Calculated properties

formula & method & remark & formation energy (reference species: SiH$_{4}$(g), H$_{2}$(g)) [eV] \\
\hline
SiH3SiH adsorbed on Mo/Si-terminated tetragonal MoSi2(110) & RPBE//rev-vdW-DF2 & the same calculation in rev-vdW-DF2 missed its lab check & -1.02 \\